Computed values

With PBEsol, we obtain for CuI (F-43m) (in shear on (111) along [11-2], other stresses relaxed) (remark: not checked against measurements; another distortion may set in much earlier) a critical engineering shear strain at the stress peak of 52.5 %.
Calculations on Ni2Al3 (P-3m1, #164) (D513 structure, in shear on (0001) along [-12-10], other stresses relaxed) with r2SCAN (remark: not checked against measurements; the indices depend on the axes' setting, which may be turned 180° about c from the usual one) yield a critical engineering shear strain at the stress peak of 19.2 %.